First-principles data

crystal  system  functional  remark  result
an N dangling bond (backed by three Ga) near the interface of Si3N4 on the polar faces of GaN  0.8 Å into the GaN from interface 2, the N face, (000-1), of GaN against Si3N4, total charge 0, reaction: N• + H2 → N-H + H  r2SCAN  one path at one site in one model; the released atom ends up bonded, not free; the reactants have a lower arrangement; not checked against measurements  IS energy referenced to the separated reactants, neutral dangling bond and gas-phase H<sub>2</sub> 0.35 eV
gaseous BCl2(NHtBu)⁻  doublet, anion of: (tert-butylamino)dichloroborane  ωB97X-D3(BJ)  the ion is at best metastable  Hirshfeld charge on B -0.07 e; algebraically smallest Hirshfeld charge of an individual chlorine atom -0.32 e; highest net charge on an individual chlorine atom from Hirshfeld population analysis -0.29 e; Hirshfeld charge on the tert-butylamido ligand -0.31 e; Hirshfeld spin on B 0.62; min. Hirshfeld spin on one Cl atom 0.09